gaseous Si(OSiH3), name: (siloxo)silicon by PBE0-D3(BJ)//ωB97X-D3(BJ) (remark: not checked against measurements) -> vertical IP 6.84 eV, adiabatic IE 6.37 eV, vertical electron affinity 0.65 eV, EA_adiab 0.87 eV, vertical photodetachment energy of the anion 1.09 eV
gaseous WH, name: tungsten monohydride by CCSD(T)//ωB97X-D3(BJ) (remark: not checked against measurements; includes a large, rough spin-orbit shift) -> vertical IP 7.98 eV, adiabatic IE 7.98 eV, vertical electron affinity 1.00 eV, EA_adiab 1.02 eV, vertical photodetachment energy of the anion 1.03 eV
gaseous CuCp(C2H4), name: (cyclopentadienyl)(ethylene)copper by PBE0-D3(BJ)//ωB97X-D3(BJ) (remark: not checked against measurements) -> vertical IP 7.43 eV, adiabatic IE 7.30 eV
gaseous InO, name: indium monoxide by ωB97M-V//ωB97X-D3(BJ) (remark: not checked against measurements) -> vertical IP 9.09 eV, adiabatic ionization energy (AIE) with the cation as a loose complex of fragments 8.91 eV, EA_adiab 2.10 eV, vertical photodetachment energy of the anion 2.20 eV
gaseous O2, name: oxygen by B2GP-PLYP-D3(BJ)//ωB97X-D3(BJ) (remark: not checked against measurements) -> vertical IP 12.38 eV, vertical photodetachment energy of the anion 0.67 eV
gaseous POCl2, name: dichlorooxophosphorus by ωB97M-V//ωB97X-D3(BJ) (remark: not checked against measurements) -> vertical IP 10.04 eV, adiabatic IE 8.83 eV, vertical electron affinity 2.67 eV, EA_adiab 3.72 eV, vertical photodetachment energy of the anion 4.38 eV
gaseous 2-C4F6, name: hexafluoro-2-butyne by CCSD(T)//ωB97X-D3(BJ) -> vertical IP 12.81 eV, adiabatic IE 12.27 eV, EA_adiab 0.87 eV
gaseous nOctSH, name: 1-octanethiol by CCSD(T)//ωB97X-D3(BJ) -> vertical IP 9.14 eV, adiabatic IE 8.78 eV
gaseous GeMeBr2, name: dibromo(methyl)germanium by CCSD(T)//ωB97X-D3(BJ) (remark: not checked against measurements) -> vertical IP 8.47 eV, adiabatic IE 7.46 eV, vertical electron affinity 2.19 eV, EA_adiab 3.03 eV, vertical photodetachment energy of the anion 3.63 eV
gaseous Ti(NH2)2, name: diamidotitanium by r2SCAN-D4//ωB97X-D3(BJ) (remark: not checked against measurements) -> vertical IP 6.48 eV, adiabatic IE 6.36 eV, vertical electron affinity 0.23 eV, EA_adiab 0.27 eV, vertical photodetachment energy of the anion 0.29 eV
gaseous V(OMe), name: methoxovanadium by CCSD(T)//ωB97X-D3(BJ) (remark: not checked against measurements) -> vertical IP 6.69 eV, adiabatic IE 6.36 eV, vertical electron affinity 0.79 eV, EA_adiab 0.83 eV, vertical photodetachment energy of the anion 0.87 eV
gaseous Pt(OH)2, name: dihydroxoplatinum by ωB97M-V//ωB97X-D3(BJ) (remark: not checked against measurements; a ground state's spin is unsure; spin-contaminated) -> vertical IP 9.74 eV
gaseous NF, name: nitrogen monofluoride by CCSD(T)//ωB97X-D3(BJ) (remark: not checked against measurements) -> vertical IP 12.57 eV, adiabatic IE 12.20 eV, EA_adiab 0.20 eV, vertical photodetachment energy of the anion 0.52 eV
gaseous CClBrI2, name: bromochlorodiiodomethane by r2SCAN-D4//ωB97X-D3(BJ) (remark: this method's mean absolute error is over its lab check's limit) -> vertical IP 8.90 eV
gaseous AsO2Cl, name: chlorodioxoarsenic by CCSD(T)//ωB97X-D3(BJ) (remark: not checked against measurements) -> vertical IP 12.17 eV, adiabatic IE 11.65 eV, vertical electron affinity 1.27 eV, EA_adiab 2.88 eV, vertical photodetachment energy of the anion 3.84 eV
gaseous GeCl3Br, name: bromotrichlorogermane by CCSD(T)//ωB97X-D3(BJ) -> vertical IP 11.41 eV
gaseous MoCl4(OMe), name: tetrachloro(methoxo)molybdenum by r2SCAN-D4//ωB97X-D3(BJ) (remark: not checked against measurements) -> vertical IP 8.46 eV, adiabatic IE 8.23 eV, vertical electron affinity 2.81 eV, EA_adiab 3.37 eV, vertical photodetachment energy of the anion 3.53 eV
gaseous Nb(O)Me3, name: trimethyloxoniobium by B2GP-PLYP-D3(BJ)//ωB97X-D3(BJ) (remark: not checked against measurements) -> vertical IP 9.95 eV, adiabatic IE 9.17 eV, vertical electron affinity -0.12 eV, EA_adiab 0.54 eV, vertical photodetachment energy of the anion 0.98 eV
gaseous Ta(NEt)F3, name: (ethylimido)trifluorotantalum by PBE0-D3(BJ)//ωB97X-D3(BJ) (remark: not checked against measurements) -> vertical IP 9.79 eV, adiabatic IE 9.14 eV, EA_adiab 0.58 eV, vertical photodetachment energy of the anion 2.03 eV
gaseous Ir(CO)(CNMe), name: carbonyl(methyl isocyanide)iridium by CCSD(T)//ωB97X-D3(BJ) (remark: not checked against measurements) -> vertical IP 7.50 eV, EA_adiab 1.61 eV, vertical photodetachment energy of the anion 2.63 eV
gaseous AlBr3(CO), name: tribromo(carbonyl)aluminium by B2GP-PLYP-D3(BJ)//ωB97X-D3(BJ) (remark: not checked against measurements) -> vertical IP 10.33 eV, adiabatic IE 9.93 eV, vertical electron affinity 0.40 eV, EA_adiab 1.67 eV, vertical photodetachment energy of the anion 2.72 eV
gaseous Te(OEt)2, name: diethoxotellurium by r2SCAN-D4//ωB97X-D3(BJ) (remark: not checked against measurements) -> vertical IP 7.93 eV, adiabatic IE 7.54 eV, EA_adiab 1.35 eV, vertical photodetachment energy of the anion 2.61 eV
gaseous RuOF3, name: trifluorooxoruthenium by B2GP-PLYP-D3(BJ)//ωB97X-D3(BJ) (remark: not checked against measurements) -> vertical IP 11.06 eV, adiabatic IE 10.79 eV, vertical electron affinity 2.73 eV
gaseous SiMe(NMe2)3, name: tris(dimethylamino)(methyl)silane by r2SCAN-D4//ωB97X-D3(BJ) (remark: not checked against measurements) -> vertical IP 7.14 eV, adiabatic IE 6.76 eV